Simulation summary

According to r²SCAN+U, EuNp(PO4)2 (space group #2) has a Bader volume averaged over Eu sites of 15.4 Å³, a Bader volume averaged over Np sites of 16.8 Å³, a Bader volume averaged over P sites of 2.7 Å³ and a Bader volume averaged over O sites of 13.6 Å³.
According to DFT (r2SCAN), Eu5Pt2 (space group C2/c) has a Bader volume averaged over Eu sites of 27.5 Å³ and a Bader volume averaged over Pt sites of 39.4 Å³.
At the r²SCAN+rVV10 level, Sr4Bi2O (space group #139) shows a Bader volume averaged over Sr sites of 20.7 Å³, a Bader volume averaged over Bi sites of 58.8 Å³ and a Bader volume averaged over O sites of 17.7 Å³.
At the r²SCAN+U level, Na2Fe(SO4)F3 (space group P21/m) shows a Bader volume averaged over Na sites of 8.7 Å³, a Bader volume averaged over Fe sites of 7.2 Å³, a Bader volume averaged over S sites of 3.5 Å³, a Bader volume averaged over O sites of 15.8 Å³ and a Bader volume averaged over F sites of 14.8 Å³.
At the r²SCAN+rVV10 level, C7H5F2NO (space group #4) shows a Bader volume averaged over C sites of 9.4 Å³, a Bader volume averaged over H sites of 5.3 Å³, a Bader volume averaged over O sites of 16.7 Å³, a Bader volume averaged over N sites of 13.6 Å³ and a Bader volume averaged over F sites of 15.1 Å³.
At the DFT (r2SCAN) level, MgCr2SnSe6 (space group #146) shows a Bader volume averaged over Mg sites of 6.0 Å³, a Bader volume averaged over Cr sites of 11.1 Å³, a Bader volume averaged over Sn sites of 17.2 Å³ and a Bader volume averaged over Se sites of 29.4 Å³.
According to DFT (r2SCAN), Sc6Te3SeS2 (space group #12) has a Bader volume averaged over Sc sites of 11.8 Å³, a Bader volume averaged over Te sites of 36.3 Å³, a Bader volume averaged over Se sites of 29.4 Å³ and a Bader volume averaged over S sites of 26.2 Å³.
At the DFT (r2SCAN) level, K3NbO(HF2)F5 (space group C2/c) shows a Bader volume averaged over K sites of 19.4 Å³, a Bader volume averaged over Nb sites of 9.0 Å³, a Bader volume averaged over O sites of 20.9 Å³, a Bader volume averaged over H sites of 0.8 Å³ and a Bader volume averaged over F sites of 16.7 Å³.
At the DFT (r2SCAN) level, Y5Mg5Fe4Al12Si6 (space group #123) shows a Bader volume averaged over Y sites of 16.4 Å³, a Bader volume averaged over Mg sites of 6.9 Å³, a Bader volume averaged over Fe sites of 20.9 Å³, a Bader volume averaged over Al sites of 18.5 Å³ and a Bader volume averaged over Si sites of 23.3 Å³.
According to r²SCAN+rVV10, Ba6As2N (space group #14) has a Bader volume averaged over Ba sites of 36.2 Å³, a Bader volume averaged over As sites of 45.5 Å³ and a Bader volume averaged over N sites of 19.5 Å³.
According to r²SCAN+rVV10, Ba5SeS4 (space group Immm) has a Bader volume averaged over Ba sites of 27.9 Å³, a Bader volume averaged over Se sites of 41.7 Å³ and a Bader volume averaged over S sites of 38.0 Å³.
According to DFT (r2SCAN), VRhIrGa (space group #119) has a Bader volume averaged over V sites of 9.1 Å³, a Bader volume averaged over Rh sites of 15.9 Å³, a Bader volume averaged over Ir sites of 18.8 Å³ and a Bader volume averaged over Ga sites of 11.0 Å³.
At the DFT (r2SCAN) level, NbMnB4 (space group #55) shows a Bader volume averaged over Nb sites of 11.6 Å³, a Bader volume averaged over Mn sites of 8.5 Å³ and a Bader volume averaged over B sites of 7.7 Å³.
According to DFT (r2SCAN), MgIn5Ga2 (space group I4/mmm) has a Bader volume averaged over Mg sites of 8.3 Å³, a Bader volume averaged over In sites of 27.4 Å³ and a Bader volume averaged over Ga sites of 22.5 Å³.
At the r²SCAN+U level, Ba4FeRuO8 (space group #65) shows a Bader volume averaged over Ba sites of 23.0 Å³, a Bader volume averaged over Fe sites of 7.7 Å³, a Bader volume averaged over Ru sites of 9.7 Å³ and a Bader volume averaged over O sites of 13.4 Å³.
At the DFT (r2SCAN) level, Ta4PtC2 (space group #63) shows a Bader volume averaged over Ta sites of 13.0 Å³, a Bader volume averaged over Pt sites of 22.6 Å³ and a Bader volume averaged over C sites of 11.8 Å³.